At the r²SCAN level, cubic PoTl [Fm$\bar{3}$m] shows a volume of 35.0 A^3/atom.

According to r²SCAN, LaRu2Si2 [I4/mmm] has a lowest principal value of ρ$_e$-ph at room temperature from the r2SCAN functional of 10.09 micro-ohm cm, a resistivity ratio of the least conductive to the most conductive direction at the r2SCAN level of 2.46, a phonon-limited resistivity at 77 K from the Ziman formula (r2SCAN) of 2.39 micro-ohm cm, a phonon-limited temperature coefficient of resistivity α (r2SCAN, 300 K) of 0.38 % per K, an electron mean free time in the Drude model at room temperature of 16.7 fs and a ħω_p (r²SCAN) of 4.19 eV.

According to r2SCAN+rVV10, tetragonal Bi$_2$O$_4$Pb [I4/mmm] has a volume of 17.8 A^3/atom.

According to r²SCAN, CaGaN [P4/nmm] has a net magnetization of 0.00 μB per atom.

According to PBEsol, cubic LiSbSn [F$\bar{4}$3m] has a theoretical density of 5.85 g/cc and a density of states at the Fermi level of 0.08 per eV per atom.

According to isotropic Eliashberg theory in PBEsol, rhombohedral Ba$_2$Pd [R$\bar{3}$m] has a T$_c$ (isotropic Migdal–Eliashberg) of 0.0 K.

According to the Bethe-Salpeter equation (on r2SCAN's bands), rhombohedral Br$_3$Cl$_3$CuTa [R3] has a lowest singlet exciton binding energy from the Bethe–Salpeter equation of 0.642 eV, a splitting between the lowest singlet and the lowest bright exciton of 0.000 meV, a total oscillator strength f$_{tot}$ of the first bright exciton of 0.92 per nm³, a lowest bright exciton oscillator strength for optimally polarised light of 1.4 per nm³ and a singlet–triplet exchange splitting of the lowest exciton of 45.9 meV.

According to DD-r2SCANH with spin-orbit coupling, RbTaB2O6 [Pmn21] has a smallest vertical gap relative to the band gap E$_g$, both from DD-r2SCANH of 0.33 eV.